DFT results

Crystal, Symmetry, Case, Theory, Remark, Result
Ca2Ru2O7, I41/amd, -, r2SCAN, -, density of states within about 0.4 eV of the Fermi level 0.645 states/eV per atom
chalcopyrite ZnSnP2, I-42d, "Bi substituting for P, 1 in 16", LDA, doubtful: it includes the strain energy of another functional's geometry, substitution energy 1.2 eV
Ba6GaSb2, P-62m, -, r2SCAN, -, formation energy -0.8 eV/atom
C, Fd-3m, -, PBEsol, -, median energy of the optical transitions 11.17 eV
Ti3Ag3S8, R-3m, "neutral S vacancy (next to 2 Ag and 2 Ti), supercell size: 28 atoms", r2SCAN, -, mean outward shift of the defect site's first shell of neighbours 0.293 Å; largest shift of a host atom 0.626 Å
Hf2TaMoSi2, Pmc21, "neutral Ta vacancy, supercell size: 24 atoms", PBEsol, -, density of states within about 0.4 eV of the Fermi level 0.440 states/eV per atom
CsKC2, Pnma, "(010) surface, 11.7 Å film", PET-OMat-S (machine-learned potential), -, surface energy 0.2 J/m2
MgPd2Ga, Fm-3m, "neutral Pd-on-Mg antisite, 32-atom cell, from the pure elements", PET-OMAD-S (machine-learned potential), -, formation energy 0.8 eV